First-principles data

LAK + Landauer transport run on F at the Σ5 (310)[001] symmetric tilt grain boundary in fcc Al, substituting for Al, 0.99 solute atoms per nm² (remark: the same calculation in r2SCAN missed its lab check on pure metals' clean boundaries; may not be converged) finished: excess specific resistance relative to the clean boundary = 0.076 fΩ m², area-specific resistance = 0.427 fΩ m², mean electron reflectivity = 37.6 %, area-normalized Landauer conductance = 0.8804 ×10¹⁵ S/m²